Simulation summary

Crystal	Space group	Method	Result
Mg4In3Cd	P4/mmm	MS1	volume 22.3 Å^3/atom
rhombohedral hafnium zirconium sulfide Hf₃ZrS₈	R-3m, No. 166	GGA-PBEsol	calculated min. direct gap 0.691 eV
orthorhombic intermetallic Co₆CuAg	Pmm2, No. 25	GGA-PBEsol	total magnetic moment per atom 1.26 μ_B/atom
triclinic barium strontium calcium sulfide Ba₂SrCaS₄	P-1, No. 2	r²SCAN	volume 29.4 Å^3/atom